orthorhombic BaSrMgAs2 in No. 36 / r2SCAN+rVV10 / RMS atomic displacement (Ba, a axis, 298 K) 0.098 Å / b-axis RMS displacement of Ba at 298 K 0.119 Å / square root of the c-axis mean-square displacement (MSD) of Ba at 298 K 0.095 Å / RMS atomic displacement (Sr, a axis, 298 K) 0.109 Å / b-axis RMS displacement of Sr at 298 K 0.104 Å / square root of the c-axis mean-square displacement (MSD) of Sr at 298 K 0.113 Å
CuIn4SnS8 in R3m / r²SCAN / square root of the c-axis mean-square displacement (MSD) of Cu at 298 K 0.151 Å / square root of the mean-square displacement (MSD) of Cu along an axis normal to c at 298 K 0.128 Å / square root of the c-axis mean-square displacement (MSD) of In at 298 K 0.114 Å / square root of the mean-square displacement (MSD) of In along an axis normal to c at 298 K 0.103 Å / square root of the c-axis mean-square displacement (MSD) of Sn at 298 K 0.090 Å / square root of the mean-square displacement (MSD) of Sn along an axis normal to c at 298 K 0.114 Å
Y2ZnO4 in C2/m / r²SCAN / RMS atomic displacement (Y, a axis, 298 K) 0.069 Å / b-axis RMS displacement of Y at 298 K 0.064 Å / square root of the c-axis mean-square displacement (MSD) of Y at 298 K 0.067 Å / RMS atomic displacement (Zn, a axis, 298 K) 0.080 Å / b-axis RMS displacement of Zn at 298 K 0.144 Å / square root of the c-axis mean-square displacement (MSD) of Zn at 298 K 0.080 Å
orthorhombic La4SiO8 in No. 62 / r²SCAN / RMS atomic displacement (La, a axis, 298 K) 0.077 Å / b-axis RMS displacement of La at 298 K 0.071 Å / square root of the c-axis mean-square displacement (MSD) of La at 298 K 0.071 Å / RMS atomic displacement (Si, a axis, 298 K) 0.080 Å / b-axis RMS displacement of Si at 298 K 0.069 Å / square root of the c-axis mean-square displacement (MSD) of Si at 298 K 0.066 Å
tetragonal CoGaTeO6 in No. 102 / r2SCAN+U / square root of the c-axis mean-square displacement (MSD) of Co at 298 K 0.044 Å / square root of the mean-square displacement (MSD) of Co along an axis normal to c at 298 K 0.049 Å / square root of the c-axis mean-square displacement (MSD) of Ga at 298 K 0.049 Å / square root of the mean-square displacement (MSD) of Ga along an axis normal to c at 298 K 0.060 Å / square root of the c-axis mean-square displacement (MSD) of Te at 298 K 0.041 Å / square root of the mean-square displacement (MSD) of Te along an axis normal to c at 298 K 0.046 Å
tetragonal Sr2MgRhO6 in No. 87 / r²SCAN / square root of the c-axis mean-square displacement (MSD) of O at 298 K 0.099 Å / square root of the mean-square displacement (MSD) of O along an axis normal to c at 298 K 0.097 Å
monoclinic Ca5CoO6 in No. 12 / r2SCAN+U / RMS atomic displacement (O, a axis, 298 K) 0.081 Å / b-axis RMS displacement of O at 298 K 0.082 Å / square root of the c-axis mean-square displacement (MSD) of O at 298 K 0.082 Å
monoclinic NiCoP2O7 in No. 5 / r2SCAN+U / RMS atomic displacement (Ni, a axis, 298 K) 0.091 Å / b-axis RMS displacement of Ni at 298 K 0.069 Å / square root of the c-axis mean-square displacement (MSD) of Ni at 298 K 0.080 Å / RMS atomic displacement (Co, a axis, 298 K) 0.104 Å / b-axis RMS displacement of Co at 298 K 0.070 Å / square root of the c-axis mean-square displacement (MSD) of Co at 298 K 0.111 Å
monoclinic IrWO6 in No. 14 / r²SCAN / RMS atomic displacement (O, a axis, 298 K) 0.080 Å / b-axis RMS displacement of O at 298 K 0.080 Å / square root of the c-axis mean-square displacement (MSD) of O at 298 K 0.082 Å
tetragonal SrPd2P2 in No. 139 / r²SCAN / square root of the c-axis mean-square displacement (MSD) of Sr at 298 K 0.080 Å / square root of the mean-square displacement (MSD) of Sr along an axis normal to c at 298 K 0.083 Å / square root of the c-axis mean-square displacement (MSD) of Pd at 298 K 0.095 Å / square root of the mean-square displacement (MSD) of Pd along an axis normal to c at 298 K 0.115 Å / square root of the c-axis mean-square displacement (MSD) of P at 298 K 0.079 Å / square root of the mean-square displacement (MSD) of P along an axis normal to c at 298 K 0.083 Å
orthorhombic CrH2C4PO4 in No. 64 / r2SCAN+rVV10 / RMS atomic displacement (O, a axis, 298 K) 0.188 Å / b-axis RMS displacement of O at 298 K 0.225 Å / square root of the c-axis mean-square displacement (MSD) of O at 298 K 0.185 Å
monoclinic La3SbO3 in No. 12 / r²SCAN / RMS atomic displacement (O, a axis, 298 K) 0.101 Å / b-axis RMS displacement of O at 298 K 0.090 Å / square root of the c-axis mean-square displacement (MSD) of O at 298 K 0.104 Å
monoclinic Ba3Ca2Si2N6 in No. 15 / r²SCAN / RMS atomic displacement (Ba, a axis, 298 K) 0.093 Å / b-axis RMS displacement of Ba at 298 K 0.090 Å / square root of the c-axis mean-square displacement (MSD) of Ba at 298 K 0.091 Å / RMS atomic displacement (Ca, a axis, 298 K) 0.086 Å / b-axis RMS displacement of Ca at 298 K 0.089 Å / square root of the c-axis mean-square displacement (MSD) of Ca at 298 K 0.097 Å
hexagonal CaZnOSe in No. 186 / r²SCAN / square root of the c-axis mean-square displacement (MSD) of Ca at 298 K 0.120 Å / square root of the mean-square displacement (MSD) of Ca along an axis normal to c at 298 K 0.090 Å / square root of the c-axis mean-square displacement (MSD) of Zn at 298 K 0.095 Å / square root of the mean-square displacement (MSD) of Zn along an axis normal to c at 298 K 0.107 Å / square root of the c-axis mean-square displacement (MSD) of O at 298 K 0.093 Å / square root of the mean-square displacement (MSD) of O along an axis normal to c at 298 K 0.098 Å
trigonal CsK2Yb(PO4)2 in No. 164 / r²SCAN / square root of the c-axis mean-square displacement (MSD) of Cs at 298 K 0.105 Å / square root of the mean-square displacement (MSD) of Cs along an axis normal to c at 298 K 0.135 Å / square root of the c-axis mean-square displacement (MSD) of K at 298 K 0.158 Å / square root of the mean-square displacement (MSD) of K along an axis normal to c at 298 K 0.113 Å / square root of the c-axis mean-square displacement (MSD) of Yb at 298 K 0.091 Å / square root of the mean-square displacement (MSD) of Yb along an axis normal to c at 298 K 0.068 Å
tetragonal Pb2Cu(OH)4Cl2 in No. 99 / r2SCAN+rVV10 / square root of the c-axis mean-square displacement (MSD) of H at 298 K 0.175 Å / square root of the mean-square displacement (MSD) of H along an axis normal to c at 298 K 0.180 Å / square root of the c-axis mean-square displacement (MSD) of Cl at 298 K 0.125 Å / square root of the mean-square displacement (MSD) of Cl along an axis normal to c at 298 K 0.145 Å
monazite-type PuPO4 / r²SCAN / RMS atomic displacement (O, a axis, 298 K) 0.086 Å / b-axis RMS displacement of O at 298 K 0.094 Å / square root of the c-axis mean-square displacement (MSD) of O at 298 K 0.088 Å
trigonal GaAlN2 in No. 156 / r²SCAN / square root of the c-axis mean-square displacement (MSD) of Ga at 298 K 0.057 Å / square root of the mean-square displacement (MSD) of Ga along an axis normal to c at 298 K 0.056 Å / square root of the c-axis mean-square displacement (MSD) of Al at 298 K 0.058 Å / square root of the mean-square displacement (MSD) of Al along an axis normal to c at 298 K 0.056 Å / square root of the c-axis mean-square displacement (MSD) of N at 298 K 0.060 Å / square root of the mean-square displacement (MSD) of N along an axis normal to c at 298 K 0.060 Å
monoclinic SiP2O7 in No. 14 / r²SCAN / RMS atomic displacement (Si, a axis, 298 K) 0.051 Å / b-axis RMS displacement of Si at 298 K 0.057 Å / square root of the c-axis mean-square displacement (MSD) of Si at 298 K 0.055 Å / RMS atomic displacement (P, a axis, 298 K) 0.049 Å / b-axis RMS displacement of P at 298 K 0.051 Å / square root of the c-axis mean-square displacement (MSD) of P at 298 K 0.050 Å
monoclinic ZnMnAl4Se8 in No. 5 / r²SCAN / RMS atomic displacement (Zn, a axis, 298 K) 0.115 Å / b-axis RMS displacement of Zn at 298 K 0.120 Å / square root of the c-axis mean-square displacement (MSD) of Zn at 298 K 0.113 Å / RMS atomic displacement (Mn, a axis, 298 K) 0.115 Å / b-axis RMS displacement of Mn at 298 K 0.126 Å / square root of the c-axis mean-square displacement (MSD) of Mn at 298 K 0.113 Å
La2Co2AlC in Immm / r²SCAN / RMS atomic displacement (Al, a axis, 298 K) 0.082 Å / b-axis RMS displacement of Al at 298 K 0.090 Å / square root of the c-axis mean-square displacement (MSD) of Al at 298 K 0.106 Å / RMS atomic displacement (C, a axis, 298 K) 0.087 Å / b-axis RMS displacement of C at 298 K 0.085 Å / square root of the c-axis mean-square displacement (MSD) of C at 298 K 0.112 Å
monazite-type CeAsO4 / r2SCAN+U / RMS atomic displacement (Ce, a axis, 298 K) 0.079 Å / b-axis RMS displacement of Ce at 298 K 0.074 Å / square root of the c-axis mean-square displacement (MSD) of Ce at 298 K 0.078 Å / RMS atomic displacement (As, a axis, 298 K) 0.066 Å / b-axis RMS displacement of As at 298 K 0.069 Å / square root of the c-axis mean-square displacement (MSD) of As at 298 K 0.070 Å
alpha-Cs2MoO4 in Pnma / r²SCAN / RMS atomic displacement (O, a axis, 298 K) 0.200 Å / b-axis RMS displacement of O at 298 K 0.224 Å / square root of the c-axis mean-square displacement (MSD) of O at 298 K 0.213 Å
orthorhombic Nb7B4C4 in No. 71 / r²SCAN / RMS atomic displacement (Nb, a axis, 298 K) 0.048 Å / b-axis RMS displacement of Nb at 298 K 0.049 Å / square root of the c-axis mean-square displacement (MSD) of Nb at 298 K 0.048 Å / RMS atomic displacement (B, a axis, 298 K) 0.058 Å / b-axis RMS displacement of B at 298 K 0.060 Å / square root of the c-axis mean-square displacement (MSD) of B at 298 K 0.065 Å